Relaxed structures from a DFT study of Ta on Hf's site next to interstitial H in HfZrO4 (Pc)

They can include metastable forms and reference structures, such as a clean host or a free molecule. Learned potentials proposed many of the starting structures, and made any amorphous part.

A periodic cell (HHf23O96TaZr24, charge +2), relaxed in HSE06:
145
Lattice="-5.2731 -10.1022 5.0861 -5.25 5.0511 -10.1482 5.2808 -5.0511 -10.1641" pbc="T T T"
Zr -0.121 -1.177 -17.773
O -1.384 -4.859 -16.487
O -1.391 0.182 -16.517
O -0.691 -2.186 -15.971
Hf -2.423 -6.213 -15.213
Hf 0.185 -3.874 -15.243
Hf -2.427 -1.169 -15.232
O -1.177 -4.879 -13.958
O -3.808 -0.173 -13.964
O -1.18 0.178 -13.978
O -3.809 -5.228 -13.95
O -4.567 -7.94 -13.502
O -1.918 -7.233 -13.419
O -4.528 -2.857 -13.426
O 0.751 -2.88 -13.405
O -1.888 -2.187 -13.434
Zr 2.502 -3.92 -12.824
Zr -2.75 -8.924 -12.685
Zr -5.4 -6.236 -12.663
Zr -0.141 -6.243 -12.68
Zr -2.771 -3.859 -12.677
Zr -0.138 -1.182 -12.701
Zr -2.767 1.182 -12.691
O -4.022 -10.287 -11.422
O -1.399 -9.916 -11.408
O -4.04 -5.227 -11.406
O 1.236 -5.181 -11.441
O -1.415 -4.878 -11.4
O 3.854 -4.781 -11.392
O -4.021 -0.171 -11.414
O -1.381 0.174 -11.422
O -3.363 -7.895 -10.92
O -5.982 -7.256 -10.888
O -0.711 -7.242 -10.879
O -3.328 -2.85 -10.877
O -5.978 -2.19 -10.876
O -0.647 -2.209 -10.884
O -3.357 2.228 -10.908
O 2.042 -2.887 -10.787
H 2.767 -3.455 -10.481
Hf 0.188 -8.919 -10.152
Hf 2.822 -6.242 -10.16
Hf -2.439 -11.284 -10.143
Hf -5.075 -8.93 -10.15
Hf -2.461 -6.242 -10.146
Hf -5.074 -3.866 -10.14
Hf 0.12 -3.919 -10.118
Hf -2.428 -1.177 -10.143
Hf -5.067 1.182 -10.149
O -3.819 -10.283 -8.88
O -1.18 -9.933 -8.882
O -3.821 -5.23 -8.877
O 1.477 -5.195 -8.903
O -6.456 -4.865 -8.873
O -1.188 -4.898 -8.873
O 4.147 -4.809 -8.948
O -3.809 -0.166 -8.895
O -6.45 0.189 -8.875
O -1.174 0.171 -8.882
O -4.539 -7.924 -8.351
O 0.73 -7.915 -8.354
O -1.913 -7.253 -8.354
O 3.353 -7.198 -8.363
O 0.703 -2.865 -8.351
O -1.915 -2.194 -8.354
O -4.539 2.2 -8.352
O -1.903 -12.289 -8.32
O -7.177 -7.238 -8.347
O -4.554 -2.864 -8.346
O -7.197 -2.174 -8.332
Zr -0.121 -11.274 -7.631
Zr -2.776 -8.92 -7.609
Zr 2.5 -8.909 -7.618
Zr -0.144 -6.254 -7.59
Zr -5.417 -6.242 -7.604
Zr -8.036 -3.859 -7.601
Zr -2.792 -3.87 -7.6
Zr 2.473 -3.831 -7.581
Zr -5.413 -1.186 -7.604
Zr -0.146 -1.188 -7.595
Zr -2.775 1.179 -7.601
O -4.047 -0.18 -6.35
O -4.001 -10.332 -6.309
O 1.248 -10.307 -6.337
O -1.359 -9.934 -6.332
O -9.391 -5.157 -6.288
O -4.057 -5.24 -6.328
O 1.224 -5.231 -6.343
O -6.708 -4.89 -6.325
O -1.418 -4.878 -6.334
O -1.411 0.177 -6.334
O -3.337 -7.932 -5.797
O 1.928 -7.906 -5.818
O -5.978 -7.255 -5.79
O -0.714 -7.251 -5.802
O -3.367 -2.862 -5.807
O 1.904 -2.848 -5.806
O -6.011 -2.211 -5.81
O -0.727 -2.205 -5.806
O -3.341 2.179 -5.774
O -0.676 -12.374 -5.717
O -8.646 -2.889 -5.726
Ta 0.219 -13.957 -5.072
Hf -5.079 -8.926 -5.06
Hf 0.22 -8.911 -5.073
Hf -2.458 -6.231 -5.065
Hf -5.094 -3.879 -5.063
Hf 0.172 -3.886 -5.074
Hf -2.455 -1.201 -5.097
Hf -2.417 -11.128 -5.001
Hf -7.701 -6.249 -5.043
O -3.809 -10.245 -3.775
O -1.178 -9.903 -3.799
O -9.096 -5.192 -3.826
O -3.827 -5.226 -3.802
O -6.456 -4.876 -3.79
O -1.198 -4.87 -3.805
O -3.842 -0.205 -3.844
O -1.207 0.174 -3.809
O -1.937 -12.255 -3.258
O -4.56 -7.909 -3.261
O -7.193 -7.228 -3.254
O -1.924 -7.222 -3.26
O -4.563 -2.868 -3.268
O 0.703 -2.864 -3.279
O -1.932 -2.166 -3.262
Zr -2.786 -8.875 -2.484
Zr -5.411 -6.232 -2.514
Zr -0.147 -6.226 -2.53
Zr -2.789 -3.868 -2.534
Zr -0.158 -1.208 -2.534
O -1.412 -9.924 -1.257
O -1.405 -4.85 -1.256
O -4.053 -10.277 -1.232
O -4.039 -5.223 -1.249
O -3.361 -7.896 -0.702
O -5.987 -7.244 -0.706
O -3.366 -2.838 -0.731
O -0.727 -2.169 -0.73
Hf -2.46 -11.272 0.015
Hf -5.09 -8.92 0.021
Hf -2.449 -6.209 0.009
O -3.833 -10.283 1.307
O -3.838 -5.226 1.281
O -4.564 -7.919 1.832

A periodic cell (HHf23O96TaZr24, charge +2), relaxed in HSE06:
145
Lattice="-5.2731 -10.1022 5.0861 -5.25 5.0511 -10.1482 5.2808 -5.0511 -10.1641" pbc="T T T"
Zr -0.122 -1.179 -17.774
O -1.386 -4.861 -16.488
O -1.392 0.18 -16.517
O -0.693 -2.188 -15.971
Hf -2.425 -6.215 -15.214
Hf 0.183 -3.876 -15.244
Hf -2.429 -1.171 -15.232
O -3.811 -5.23 -13.95
O -1.179 -4.881 -13.958
O -3.81 -0.174 -13.965
O -1.182 0.177 -13.978
O -4.568 -7.942 -13.503
O -1.92 -7.235 -13.419
O -4.53 -2.858 -13.427
O 0.75 -2.882 -13.406
O -1.89 -2.188 -13.434
Zr 2.5 -3.922 -12.824
Zr -2.751 -8.926 -12.686
Zr -5.402 -6.238 -12.663
Zr -0.142 -6.245 -12.68
Zr -2.772 -3.861 -12.678
Zr -0.14 -1.184 -12.701
Zr -2.768 1.18 -12.692
O -4.024 -10.289 -11.423
O -1.4 -9.918 -11.408
O -4.042 -5.229 -11.407
O 1.234 -5.183 -11.442
O -1.416 -4.879 -11.4
O 3.852 -4.783 -11.392
O -4.023 -0.172 -11.414
O -1.382 0.172 -11.422
O -3.365 -7.897 -10.921
O -5.984 -7.258 -10.888
O -0.713 -7.244 -10.88
O -3.329 -2.852 -10.878
O -5.979 -2.192 -10.876
O -0.649 -2.211 -10.884
O -3.359 2.226 -10.909
O 2.041 -2.889 -10.787
H 2.765 -3.457 -10.481
Hf -5.076 -8.932 -10.15
Hf 0.187 -8.921 -10.152
Hf 2.82 -6.244 -10.161
Hf -2.44 -11.286 -10.144
Hf -2.462 -6.244 -10.147
Hf -5.075 -3.868 -10.141
Hf 0.119 -3.921 -10.118
Hf -2.43 -1.179 -10.144
Hf -5.068 1.18 -10.15
O -3.821 -10.284 -8.881
O -1.182 -9.935 -8.882
O -3.823 -5.232 -8.878
O 1.476 -5.197 -8.903
O -6.458 -4.867 -8.874
O -1.19 -4.899 -8.873
O 4.146 -4.811 -8.948
O -3.811 -0.168 -8.896
O -6.452 0.188 -8.875
O -1.175 0.169 -8.883
O -4.541 -7.925 -8.351
O 0.728 -7.917 -8.354
O -1.915 -7.255 -8.355
O 3.351 -7.2 -8.363
O 0.701 -2.867 -8.351
O -1.916 -2.196 -8.354
O -4.541 2.198 -8.352
O -1.905 -12.291 -8.321
O -7.178 -7.24 -8.348
O -4.555 -2.866 -8.346
O -7.199 -2.175 -8.332
Zr -0.123 -11.276 -7.631
Zr -2.778 -8.922 -7.609
Zr 2.499 -8.911 -7.619
Zr -0.145 -6.256 -7.591
Zr -5.418 -6.244 -7.604
Zr -8.037 -3.861 -7.601
Zr -2.793 -3.872 -7.6
Zr 2.471 -3.833 -7.582
Zr -5.414 -1.188 -7.605
Zr -0.148 -1.19 -7.595
Zr -2.777 1.177 -7.601
O -4.048 -0.181 -6.351
O -4.003 -10.334 -6.309
O 1.246 -10.309 -6.337
O -1.361 -9.936 -6.332
O -9.392 -5.159 -6.288
O -4.058 -5.242 -6.329
O 1.222 -5.233 -6.344
O -6.709 -4.892 -6.325
O -1.42 -4.88 -6.334
O -1.412 0.175 -6.335
O -3.338 -7.934 -5.798
O 1.926 -7.908 -5.819
O -5.979 -7.257 -5.791
O -0.716 -7.253 -5.803
O -3.368 -2.864 -5.807
O 1.902 -2.85 -5.806
O -6.013 -2.212 -5.81
O -0.728 -2.207 -5.807
O -3.342 2.177 -5.774
O -0.678 -12.376 -5.717
O -8.648 -2.891 -5.727
Ta 0.217 -13.959 -5.073
Hf -5.08 -8.927 -5.06
Hf 0.219 -8.912 -5.073
Hf -2.459 -6.233 -5.066
Hf -5.096 -3.88 -5.063
Hf 0.17 -3.888 -5.075
Hf -2.456 -1.202 -5.097
Hf -2.419 -11.13 -5.002
Hf -7.702 -6.251 -5.043
O -3.811 -10.246 -3.776
O -1.179 -9.905 -3.799
O -9.097 -5.194 -3.827
O -3.829 -5.228 -3.802
O -6.458 -4.878 -3.791
O -1.199 -4.872 -3.806
O -3.843 -0.206 -3.844
O -1.209 0.172 -3.81
O -1.939 -12.257 -3.259
O -4.562 -7.91 -3.262
O -7.195 -7.23 -3.255
O -1.925 -7.224 -3.261
O -4.565 -2.87 -3.269
O 0.702 -2.866 -3.28
O -1.933 -2.168 -3.262
Zr -2.788 -8.877 -2.484
Zr -5.412 -6.233 -2.515
Zr -0.149 -6.228 -2.53
Zr -2.791 -3.869 -2.535
Zr -0.16 -1.21 -2.535
O -1.414 -9.926 -1.257
O -1.407 -4.852 -1.256
O -4.054 -10.279 -1.232
O -4.041 -5.225 -1.25
O -3.363 -7.898 -0.702
O -5.988 -7.246 -0.707
O -3.367 -2.84 -0.731
O -0.728 -2.171 -0.731
Hf -2.461 -11.274 0.015
Hf -5.092 -8.922 0.021
Hf -2.45 -6.211 0.008
O -3.835 -10.285 1.306
O -3.839 -5.227 1.281
O -4.566 -7.921 1.831

A periodic cell (HHf23O96TaZr24, charge +1, net moment 1 μB), relaxed in HSE06:
145
Lattice="-5.2731 -10.1022 5.0861 -5.25 5.0511 -10.1482 5.2808 -5.0511 -10.1641" pbc="T T T"
Zr -0.125 -1.185 -17.759
O -1.401 -4.865 -16.498
O -1.379 0.191 -16.485
O -0.7 -2.191 -15.952
Hf -2.432 -6.226 -15.222
Hf 0.199 -3.873 -15.227
Hf -2.424 -1.164 -15.224
O -3.806 -5.216 -13.962
O -1.172 -4.877 -13.969
O -3.815 -0.175 -13.955
O -1.184 0.184 -13.957
O -4.535 -7.914 -13.417
O -1.909 -7.218 -13.402
O -4.534 -2.866 -13.414
O 0.716 -2.884 -13.413
O -1.909 -2.177 -13.431
Zr -2.767 -8.914 -12.679
Zr -5.395 -6.234 -12.676
Zr -0.123 -6.236 -12.692
Zr -2.771 -3.853 -12.698
Zr 2.494 -3.862 -12.685
Zr -0.164 -1.205 -12.684
Zr -2.771 1.182 -12.673
O -4.026 -10.273 -11.402
O -1.39 -9.913 -11.409
O -4.014 -5.228 -11.413
O 1.234 -5.233 -11.406
O 3.867 -4.867 -11.418
O -1.387 -4.846 -11.435
O -4.035 -0.185 -11.409
O -1.399 0.178 -11.41
O -3.337 -7.896 -10.86
O -5.963 -7.238 -10.862
O -3.337 -2.859 -10.873
O 1.929 -2.857 -10.871
O -5.983 -2.2 -10.893
O -0.707 -2.197 -10.876
O -3.338 2.193 -10.866
O -0.726 -7.232 -10.849
Hf -2.439 -11.286 -10.158
Hf 0.189 -8.923 -10.163
Hf -2.454 -6.173 -10.237
Hf 2.828 -6.23 -10.154
Hf -5.075 -8.916 -10.135
Hf -5.076 -3.86 -10.14
Hf 0.198 -3.87 -10.138
Hf -2.442 -1.173 -10.144
Hf -5.075 1.178 -10.143
O -3.854 -10.33 -8.875
O -1.229 -9.88 -8.866
O -3.79 -5.252 -8.874
O 1.467 -5.218 -8.871
O -6.442 -4.872 -8.873
O -1.173 -4.92 -8.885
O 4.089 -4.874 -8.887
O -3.821 -0.181 -8.877
O -6.458 0.179 -8.882
O -1.185 0.178 -8.881
O -1.924 -12.264 -8.334
O -4.53 -7.94 -8.305
O 0.663 -7.898 -8.349
O -7.181 -7.234 -8.333
O -1.999 -7.205 -8.26
O 3.334 -7.23 -8.345
O -4.548 -2.874 -8.34
O 0.721 -2.867 -8.34
O -7.182 -2.179 -8.345
O -1.906 -2.186 -8.347
O -4.555 2.182 -8.339
H -2.608 -6.657 -7.735
Zr -0.146 -11.286 -7.605
Zr -2.837 -9.072 -7.568
Zr 2.476 -8.913 -7.609
Zr -5.433 -6.244 -7.595
Zr -0.064 -6.19 -7.566
Zr -8.042 -3.858 -7.591
Zr 2.507 -3.855 -7.604
Zr -2.772 -3.843 -7.596
Zr -5.416 -1.18 -7.598
Zr -0.136 -1.173 -7.603
Zr -2.781 1.184 -7.605
O -4.039 -10.286 -6.32
O 1.216 -10.27 -6.34
O -1.413 -9.921 -6.311
O -4.013 -5.258 -6.337
O -9.301 -5.232 -6.318
O 1.253 -5.207 -6.326
O -6.662 -4.87 -6.328
O -1.373 -4.826 -6.318
O -4.041 -0.179 -6.328
O -1.404 0.194 -6.334
O -0.709 -12.296 -5.8
O -3.333 -7.886 -5.757
O 1.902 -7.883 -5.819
O -5.983 -7.242 -5.785
O -0.7 -7.195 -5.772
O -8.609 -2.854 -5.787
O -3.348 -2.853 -5.803
O 1.926 -2.843 -5.801
O -5.98 -2.194 -5.792
O -0.708 -2.171 -5.794
O -3.349 2.197 -5.795
Hf 0.189 -13.978 -5.068
Hf 0.177 -8.911 -5.062
Hf -7.719 -6.226 -5.053
Ta -2.419 -6.211 -5.08
Hf -5.077 -3.883 -5.073
Hf 0.192 -3.842 -5.059
Hf -2.446 -1.169 -5.067
Hf -2.436 -11.296 -5.038
Hf -5.08 -8.905 -5.04
O -3.817 -10.277 -3.794
O -1.179 -9.933 -3.797
O -3.817 -5.252 -3.844
O -9.087 -5.225 -3.786
O -6.456 -4.87 -3.797
O -1.21 -4.895 -3.836
O -3.824 -0.184 -3.794
O -1.195 0.185 -3.802
O -1.91 -12.282 -3.257
O -1.911 -7.257 -3.34
O -7.193 -7.23 -3.25
O -4.562 -2.885 -3.263
O 0.702 -2.868 -3.257
O -1.923 -2.188 -3.271
O -4.567 -7.93 -3.24
Zr -2.776 -8.906 -2.526
Zr -5.418 -6.236 -2.525
Zr -0.154 -6.232 -2.542
Zr -2.789 -3.872 -2.54
Zr -0.156 -1.176 -2.524
O -1.403 -9.915 -1.255
O -4.043 -5.23 -1.271
O -1.414 -4.869 -1.273
O -4.039 -10.28 -1.247
O -3.354 -7.899 -0.722
O -5.986 -7.233 -0.702
O -3.366 -2.854 -0.724
O -0.726 -2.193 -0.719
Hf -2.453 -11.264 0.012
Hf -5.085 -8.921 0.014
Hf -2.459 -6.219 0.007
O -3.831 -10.27 1.282
O -3.854 -5.213 1.268
O -4.565 -7.909 1.818

A periodic cell (HHf23O96TaZr24), relaxed in HSE06:
145
Lattice="-5.2731 -10.1022 5.0861 -5.25 5.0511 -10.1482 5.2808 -5.0511 -10.1641" pbc="T T T"
Zr -0.131 -1.188 -17.752
O -1.406 -4.875 -16.494
O -1.407 0.174 -16.477
O -0.727 -2.209 -15.965
Hf -2.428 -6.245 -15.231
Hf 0.195 -3.87 -15.227
Hf -2.432 -1.183 -15.218
O -3.818 -5.246 -13.979
O -1.181 -4.877 -13.968
O -3.789 -0.141 -13.953
O -1.15 0.172 -13.948
O -4.541 -7.926 -13.423
O -1.907 -7.242 -13.436
O -4.549 -2.891 -13.432
O 0.727 -2.845 -13.441
O -1.904 -2.174 -13.422
Zr -2.769 -8.918 -12.675
Zr -5.406 -6.253 -12.675
Zr -0.135 -6.243 -12.701
Zr -2.78 -3.855 -12.701
Zr 2.493 -3.876 -12.698
Zr -0.103 -1.155 -12.663
Zr -2.757 1.198 -12.662
O -4.045 -10.281 -11.379
O -1.412 -9.926 -11.401
O -4.044 -5.221 -11.437
O 1.23 -5.23 -11.428
O -1.391 -4.854 -11.425
O 3.861 -4.868 -11.416
O -4.036 -0.185 -11.424
O -1.403 0.185 -11.403
O -3.353 -7.887 -10.908
O -5.965 -7.255 -10.853
O -0.706 -7.25 -10.924
O -3.331 -2.861 -10.887
O 1.904 -2.843 -10.91
O -5.977 -2.213 -10.92
O -0.695 -2.178 -10.873
O -3.341 2.192 -10.869
Hf 0.185 -8.932 -10.165
Hf -2.451 -6.212 -10.195
Hf 2.827 -6.236 -10.157
Hf -5.079 -3.866 -10.16
Hf 0.185 -3.873 -10.158
Hf -2.448 -1.182 -10.15
Hf -2.452 -11.268 -10.118
Hf -5.045 -8.916 -10.096
Hf -5.08 1.166 -10.149
O -1.157 -9.916 -8.855
O -3.812 -5.223 -8.914
O 1.447 -5.229 -8.903
O -6.448 -4.871 -8.88
O -1.187 -4.858 -8.865
O 4.084 -4.884 -8.883
O -3.82 -0.178 -8.884
O -6.447 0.171 -8.871
O -1.192 0.174 -8.88
O -3.765 -10.238 -8.832
O -1.914 -7.232 -8.479
O 0.739 -7.913 -8.401
O 3.349 -7.239 -8.351
O -4.535 -2.866 -8.36
O 0.72 -2.873 -8.358
O -7.168 -2.194 -8.354
O -1.91 -12.299 -8.348
O -4.507 -7.906 -8.287
O -7.172 -7.24 -8.34
O -1.922 -2.188 -8.346
O -4.555 2.182 -8.339
Zr -0.151 -6.266 -7.667
Zr -0.153 -11.314 -7.605
Zr 2.486 -8.925 -7.629
Zr -5.398 -6.221 -7.604
Zr -8.041 -3.873 -7.602
Zr -2.8 -3.881 -7.602
Zr 2.479 -3.886 -7.603
Zr -5.408 -1.191 -7.599
Zr -0.164 -1.204 -7.611
Zr -2.788 1.184 -7.6
Zr -2.677 -8.829 -7.514
O 1.216 -10.283 -6.353
O -4.062 -5.189 -6.391
O -4.041 -10.195 -6.296
O -1.432 -10.033 -6.321
O 1.19 -5.259 -6.35
O -9.305 -5.241 -6.317
O -1.422 -4.983 -6.269
O -6.684 -4.874 -6.325
O -4.048 -0.176 -6.331
O -1.413 0.168 -6.332
O -0.937 -7.55 -6.146
O -0.719 -12.331 -5.786
O 1.856 -7.885 -5.816
O -5.983 -7.245 -5.795
O -8.617 -2.857 -5.802
O -3.345 -2.851 -5.81
O 1.906 -2.872 -5.803
O -5.976 -2.21 -5.806
O -0.731 -2.234 -5.809
O -3.356 2.208 -5.8
O -3.329 -7.777 -5.656
Hf 0.185 -13.99 -5.067
Hf 0.184 -8.967 -5.085
Hf -7.715 -6.229 -5.057
Hf -5.07 -3.904 -5.088
Hf 0.188 -3.89 -5.054
Hf -2.453 -1.181 -5.062
Hf -2.466 -11.309 -5.048
Hf -5.102 -8.9 -5.028
Ta -2.243 -6.278 -4.956
H -0.455 -6.346 -4.598
O -3.758 -5.299 -3.886
O -3.838 -10.302 -3.781
O -1.21 -9.916 -3.795
O -9.079 -5.234 -3.776
O -6.433 -4.89 -3.794
O -3.836 -0.17 -3.811
O -1.192 0.19 -3.809
O -1.298 -4.672 -3.725
O -7.189 -7.247 -3.265
O -1.972 -7.208 -3.251
O -4.557 -2.893 -3.285
O 0.712 -2.853 -3.273
O -1.927 -12.3 -3.25
O -4.582 -7.964 -3.2
O -1.958 -2.113 -3.228
Zr -0.154 -6.201 -2.592
Zr -2.815 -8.972 -2.496
Zr -5.421 -6.257 -2.517
Zr -2.81 -3.844 -2.526
Zr -0.161 -1.182 -2.529
O -1.429 -9.946 -1.251
O -4.054 -5.228 -1.287
O -4.054 -10.297 -1.248
O -1.416 -4.878 -1.246
O -3.357 -7.915 -0.719
O -5.992 -7.242 -0.707
O -3.361 -2.853 -0.713
O -0.721 -2.199 -0.721
Hf -2.457 -11.299 0.023
Hf -5.096 -8.924 0.014
Hf -2.442 -6.237 -0.001
O -3.831 -10.283 1.277
O -3.823 -5.235 1.258
O -4.56 -7.931 1.812

A periodic cell (HHf23O96TaZr24, charge -1, net moment 1 μB), relaxed in HSE06:
145
Lattice="-5.2731 -10.1022 5.0861 -5.25 5.0511 -10.1482 5.2808 -5.0511 -10.1641" pbc="T T T"
Zr -0.127 -1.183 -17.765
O -1.385 -4.87 -16.501
O -1.382 0.193 -16.489
O -0.704 -2.19 -15.962
Hf -2.439 -6.224 -15.243
Hf 0.199 -3.869 -15.242
Hf -2.439 -1.172 -15.232
O -3.81 -5.23 -13.959
O -1.188 -4.86 -13.976
O -3.81 -0.168 -13.957
O -1.169 0.178 -13.957
O -1.912 -7.239 -13.468
O -4.549 -7.919 -13.446
O -4.552 -2.871 -13.406
O 0.714 -2.861 -13.435
O -1.919 -2.17 -13.412
Zr -2.77 -8.915 -12.692
Zr -5.408 -6.25 -12.673
Zr -0.138 -6.223 -12.722
Zr -2.777 -3.855 -12.687
Zr 2.486 -3.87 -12.685
Zr -0.14 -1.188 -12.675
Zr -2.766 1.181 -12.665
O -4.037 -10.287 -11.405
O -1.426 -9.913 -11.402
O -4.043 -5.22 -11.422
O 1.219 -5.232 -11.428
O -1.402 -4.861 -11.419
O 3.854 -4.873 -11.416
O -4.046 -0.187 -11.414
O -1.403 0.173 -11.402
O -0.709 -7.249 -11.003
O -3.385 -7.884 -10.95
O -5.975 -7.24 -10.864
O -3.342 -2.859 -10.87
O 1.909 -2.863 -10.872
O -5.995 -2.206 -10.906
O -0.71 -2.204 -10.872
O -3.332 2.185 -10.857
Hf -2.44 -6.247 -10.192
Hf -5.076 -3.869 -10.151
Hf -2.434 -11.285 -10.137
Hf -5.072 -8.926 -10.144
Hf 0.139 -8.866 -10.096
Hf 2.807 -6.236 -10.15
Hf 0.184 -3.891 -10.135
Hf -2.436 -1.192 -10.127
Hf -5.078 1.174 -10.148
O -3.802 -10.261 -8.871
O -1.145 -10.022 -8.882
O -3.82 -5.271 -8.885
O 1.437 -5.216 -8.904
O -6.451 -4.873 -8.879
O -1.23 -4.924 -8.871
O 4.08 -4.877 -8.889
O -3.813 -0.178 -8.882
O -6.438 0.171 -8.88
O -1.183 0.162 -8.875
O -1.775 -7.497 -8.666
O -4.542 -2.877 -8.356
O -7.179 -2.189 -8.35
O -1.927 -12.308 -8.332
O -4.525 -7.902 -8.345
O 0.733 -7.893 -8.303
O -7.178 -7.237 -8.337
O 3.352 -7.227 -8.347
O 0.702 -2.873 -8.339
O -1.915 -2.206 -8.322
O -4.553 2.182 -8.343
Zr -0.134 -11.308 -7.601
Zr -2.778 -8.902 -7.586
Zr 2.486 -8.902 -7.605
Zr -5.414 -6.233 -7.602
Zr -8.045 -3.87 -7.602
Zr -2.78 -3.916 -7.577
Zr 2.475 -3.89 -7.621
Zr -5.401 -1.193 -7.607
Zr -0.145 -1.187 -7.59
Zr -2.776 1.189 -7.609
Zr -0.266 -6.251 -7.536
H -2.293 -6.318 -7.001
O -4.043 -10.299 -6.321
O 1.227 -10.291 -6.333
O -1.399 -9.916 -6.331
O 1.253 -5.259 -6.345
O -9.313 -5.236 -6.326
O -4.084 -5.19 -6.31
O -6.689 -4.871 -6.328
O -1.271 -4.631 -6.263
O -4.042 -0.176 -6.34
O -1.413 0.202 -6.336
O -0.729 -12.307 -5.8
O -3.355 -7.932 -5.779
O 1.936 -7.933 -5.768
O -5.985 -7.249 -5.799
O -0.673 -7.23 -5.754
O -8.629 -2.85 -5.813
O 1.928 -2.85 -5.814
O -3.349 -2.834 -5.802
O -5.989 -2.196 -5.813
O -3.354 2.198 -5.804
O -0.658 -2.099 -5.726
Ta -2.405 -6.166 -5.172
Hf 0.175 -13.983 -5.077
Hf -2.456 -11.282 -5.064
Hf -5.069 -8.914 -5.052
Hf 0.188 -8.944 -5.056
Hf -7.713 -6.231 -5.059
Hf -5.086 -3.861 -5.05
Hf 0.221 -3.846 -5.055
Hf -2.441 -1.177 -5.066
O -3.815 -10.276 -3.794
O -1.187 -9.939 -3.801
O -3.832 -5.257 -3.801
O -9.092 -5.228 -3.796
O -6.46 -4.872 -3.794
O -1.216 -4.853 -3.793
O -3.828 -0.164 -3.814
O -1.195 0.191 -3.799
O -1.94 -7.221 -3.363
O -1.933 -12.294 -3.265
O -7.192 -7.23 -3.263
O -4.546 -2.857 -3.285
O -4.581 -7.936 -3.235
O 0.714 -2.866 -3.224
O -1.94 -2.171 -3.247
Zr -0.182 -6.229 -2.552
Zr -2.781 -8.884 -2.543
Zr -5.409 -6.225 -2.514
Zr -2.806 -3.885 -2.538
Zr -0.17 -1.184 -2.53
O -4.037 -10.267 -1.258
O -1.422 -9.916 -1.262
O -1.432 -4.873 -1.257
O -4.084 -5.199 -1.233
O -3.364 -7.883 -0.739
O -5.996 -7.25 -0.716
O -3.37 -2.854 -0.697
O -0.724 -2.195 -0.715
Hf -2.457 -11.268 0.003
Hf -5.094 -8.928 0.001
Hf -2.475 -6.21 0.016
O -3.833 -10.28 1.273
O -3.817 -5.208 1.291
O -4.558 -7.92 1.795
